Calculated properties

Q: What does RPBE give for the bcc W(110) / C11b MoSi2(110) junction (listed from the bottom up, matched at 10:4 surface cells, strained by up to 0.6%, each crystal's close-packed rows turned from the last one's by 4°) (remark: the same calculation in r2SCAN missed its lab check; an idealized interface)?
A: The adhesion work of MoSi2 atop W is 3.95 J/m².

Task: estimate the rev-vdW-DF2 result for *TiI3 → *TiI2 + *I on the Si/Ti-terminated Ti5Si3(0001) facet (remark: this method puts whole depositions too far uphill; the program warned about an electronic state).
Answer: ΔEr (each adsorbed species calculated separately) -0.57 eV

Q: What does HSE06 ΔSCF on r2SCAN geometries give for an O atom (neighbours Ga at 1.87 Å (which has 5 O), Ga at 1.87 Å (4 O), Ga at 1.96 Å (5 O)) in amorphous InGaZnO4 of low density (4.75 g/cm³) (defect-free, quenched sample 7) (remark: not checked against measurements; a learned potential made the glass)?
A: The ΔEB(O 1s) with respect to the pristine-film O average is 0.52 eV.

Task: estimate the rev-vdW-DF2 result for the reaction Ni(CH3CH(CH2)NC(CH3)NCH(CH3)CH3)(iPr-amd)* → Ni(iPr-amd)* + CH3CH(CH2)NC(CH3)NCH(CH3)CH3* on Al/Ni-terminated NiAl(110) (iPr-amd: N,N'-diisopropylacetamidinate) (remark: this method missed its lab check).
Answer: activation energy from the adsorbed reactant 0.33 eV

Q: What does PBEsol ΔSCF on r2SCAN+rVV10 geometries give for a C atom (in C5H13O2Si; bonded to 2 H and 2 C) of the adsorbed product of the step O-H* + Si(nPr)(OMe)3 → O-Si(nPr)(OMe)2* + MeOH on α-cristobalite SiO2(101) with 4.9 single silanols per nm² (coverage 0.61 per nm²) (remark: its lab check passed, but had no case like this; the product may have lower forms)?
A: The carbon 1s ionisation energy referred to the adsorbate-free surface's vacuum level after calibration against a single measured line is 290.56 eV.

Task: estimate the r2SCAN+rVV10 result for wurtzite GaN with La on 16.7% of the cation sites ((0001) film at -2% biaxial strain, one quasi-random Ga40La8N48 cell).
Answer: ECN(Ga) 4.0, mean bond distance of Ga to its bonded neighbours 1.949 Å, ECN(La) 4.0, mean bond distance of La to its bonded neighbours 2.329 Å, ECN(N) 3.5 and mean bond distance of N to its bonded neighbours 1.961 Å

Task: estimate the r2SCAN meta-GGA result for an interstitial N2 molecule in amorphous In-Ga oxide (In:Ga = 1:2) (at a site beside a void where it rests at charge 0 as an N2 molecule, with N bonded to In at 2.56 Å, and N bonded to no metal, Fermi level at the conduction band minimum, against N2 gas) (remark: a learned potential made the glass; not checked against measurements; without dispersion; one site in one model).
Answer: E_f (q = 0) 1.50 eV

Task: estimate the ωB97M-V/SMD//B3LYP-D4 result for the first transition state in the aqueous cleavage of the Si-As bond of Si(OH)3-AsH2 (a cluster model of arsenic-doped silicon) by OH⁻ (3 further explicit waters, etchant at 1 mol/L, associative path; at this point: Si-O forms and H transfer).
Answer: Wiberg index of the scissile Si–As bond to the leaving group 0.88, IAO net charge q(Si) of the central atom 1.59 e, IAO partial charge of the leaving arsenic atom -0.15 e and WBI(Si–O, forming) 0.22